crystal & space group & method & remark & magnetic moment [μB/atom] \\
\hline
CrCuMgSnVZn & Cm, #8 & DFT (r2SCAN) & the magnetic order is undecided & 0.11 \\